compound	space group	method	bulk modulus by the RPA [GPa]
KSnCl3	Pm-3m	the RPA on the bulk modulus (on r2SCAN's orbitals)	27.4
Zr3Ge2	P4/mbm	the RPA on the bulk modulus (on r2SCAN's orbitals)	134.6
trirutile magnesium bismuthate	-	the RPA on the bulk modulus (on r2SCAN's orbitals)	138
Hf4CN3	R-3m	the RPA on the bulk modulus (on r2SCAN's orbitals)	280
Ti2ZrO	Cmmm	the RPA on the bulk modulus (on r2SCAN's orbitals)	150
NiSc2Si	P21/m	the RPA on the bulk modulus (on r2SCAN's orbitals)	103.6